Calculated properties

orthorhombic Sb<sub>2</sub>Se<sub>3</sub> (space group Pnma), interstitial H atom (H<sub>i</sub>) / r²SCAN+rVV10, against HSE06's band edges / E<sub>C</sub> − E<sub>D</sub> 0.48 eV / acceptor level above the VBM 0.93 eV / deepest defect transition level, from the nearer of the VBM and CBM 0.48 eV / formation energy of interstitial H⁺ with the Fermi level at the valence band maximum 0.37 eV
Lu<sub>12</sub>Zr<sub>10</sub>GeSiO<sub>42</sub> (space group Cm), (010)-oriented surface / r2SCAN meta-GGA / surface energy σ 1.37 J m-2